{"formula": "antiparallel bilayer of H-WTe2 on HfS2 in AbC BaB stacking", "case": "atomic planes listed from the bottom, A/B/C for anions, layers strained to share one in-plane unit cell", "xc": "optB86b-vdW", "remark": "not checked against measurements; rough, as the gap is nearly or fully closed; sensitive to the choice of valence shells", "energy relative to AbC AcA stacking [meV per unit cell]": 30.96, "spacing of the atomic planes bounding the van der Waals gap [Å]": 3.322}